According to r2SCAN+rVV10, SrLa2Se4 in I-42d has a distance to the next valence band of 0.00 eV.
According to DFT (r2SCAN), LaFeAl11 in C2/m has a volume of 17 Å³/atom.
At the DFT (r2SCAN) level, Pd8GaAl2 in C2/m shows a field gradient Vzz (Ga) of -5.16 ×10²¹ V/m², a field gradient's asymmetry (Ga) of 0.03, a quadrupole coupling size (Ga) of 21.3 MHz, a highest NQR line (Ga) of 10.7 MHz, a field gradient Vzz (Al) of -1.17 ×10²¹ V/m² and a field gradient's asymmetry (Al) of 0.81.
At the hybrid DFT (HSE06) level, RbCuMn2Cl8 in P-3 shows a computed least direct gap of 0.90 eV.